DFT results

We ran r²SCAN+rVV10 on Co substituting for Ti at the coincidence interface of C54 TiSi2(001) with two sheets of graphene (one solute atom per 0.59 nm², matched at 1:4 surface cells, rotated by 0.1°, graphene strained by -2.8% and -3.4%, with a the shortest axis and c the longest) (remark: not checked against measurements; an idealized interface, with no sites tried inside the graphene; the fracture surfaces are metastable) and found that its free-surface segregation energy from a substitutional site in bulk TiSi2 (negative if bound) (solute on the TiSi2 fracture surface) is -1.68 eV.